hexagonal Sc₄Si₇ [P6̄m2]
functional: DFT-r2SCAN
ρ_calc: 3.37 g/cm^3
formation energy with respect to competing phases: 61 meV/atom
atomisation energy per atom: 5.00 eV atom⁻¹
electronic density of states at the Fermi level N(EF): 0.21 per eV per atom

Na4Hf3O7(O2) [P212121]
functional: r2SCAN0
volume per atom: 13 Å3/atom

orthorhombic HfSnO₄ [Cmmm], temperature: 300
functional: DFT-HSE06
κL along the highest-κL direction (BTE, HSE06, 300 K): 48.54 W/m·K
average lattice thermal conductivity without isotope scattering at 300 K from the Boltzmann transport equation using HSE06: 34.57 W/m·K
τ_4ph⁻¹/τ_tot⁻¹ for heat-carrying phonons at T = 300 K (HSE06, Boltzmann equation): 3.4 %
κ-weighted median phonon MFP (HSE06, BTE, 300 K): 78.1 nm
a-axis lattice thermal conductivity at 300 K (BTE, HSE06): 27.89 W/m·K
κph,b (300 K, HSE06 BTE): 25.34 W/m·K

ilmenite-type LiNbO3 [R-3], (0001) surface
functional: DFT-r2SCAN
surface energy: 0.3 J m-2

CaTaN2 [R-3m]
functional: DFT-r2SCAN
resistivity ρ at 300 K: 61 uOhm cm

trigonal Ga₂AsTe [P3̄m1], (0001) slab
functional: r2SCAN+rVV10
surface energy: 0.1 J m-2

Ti5Ge3 [I4/mcm]
functional: DFT-r2SCAN
largest atom-resolved magnetic moment: 0.35 Bohr magnetons
saturation magnetisation μ_0M_s: 0.00 T
abs(P(EF)): 0.00 %
energy advantage of parallel spin alignment over the best alternative arrangement: -13 meV per magnetic atom

orthorhombic Pb₄Lu₂O₇ [Ima2], spin-restricted
functional: DFT-r2SCAN
volume per atom: 18 Å3/atom

tetragonal Sr₃Ga₂O₆ [I4/mmm]
functional: DFT-r2SCAN
ρ_calc: 5.53 g/cm^3
formation energy with respect to competing phases: 16 meV/atom
atomisation energy per atom: 5.20 eV atom⁻¹

K8Al2O7 [P21/c]
functional: DFT-r2SCAN
ρ_calc: 2.66 g/cm^3
formation energy with respect to competing phases: 36 meV/atom
atomisation energy per atom: 3.96 eV atom⁻¹

orthorhombic PdMoO₄ [Cmmm], gap: HSE06, wavelength: 365, period: 100, width: 30, height: 150
functional: Meep, on r2SCAN+U
wire-grid polarisation extinction ratio for 365 nm light: 19.7 dB
TM transmittance of the wire-grid polarizer at 365 nm: 67 %

tetragonal TlSrHfTaO₆ [P4/nmm]
functional: DD-RSH-CAM with spin-orbit coupling
offset of the lowest direct gap above the band gap calculated with DD-RSH-CAM: 0.53 eV

hexagonal SrAu₄Zn [P6̄m2]
functional: G₀W₀@r2SCAN
G0W0 quasiparticle lifetime of electrons 2 eV above the Fermi level: 7.3 fs
electron IMFP at 2 eV (G0W0): 5.5 nm
electron IMFP at 5 eV (G0W0): 1.4 nm
hot-hole lifetime at 2 eV (G0W0): 9.2 fs
inelastic mean free path (IMFP) of 2 eV holes from G₀W₀: 5.3 nm

Cu12ZnAl2GeS16 [I-42m]
functional: DFT-r2SCAN
ρ_calc: 4.25 g/cm^3
formation energy with respect to competing phases: 16 meV/atom
atomisation energy per atom: 3.86 eV atom⁻¹
electronic density of states at the Fermi level N(EF): 0.71 per eV per atom

rhombohedral Cs₂Pd₃PtSe₆ [R3̄m], start: r²SCAN, carriers: electrons
functional: G₀W₀@r2SCAN, with spin-orbit coupling where it matters, at 300 K
G0W0 electron density-of-states effective mass: 2.21 mₑ

ludwigite-type Cu₂CoO₂(BO₃)
functional: r2SCAN+U
formation enthalpy: -1.4 eV atom⁻¹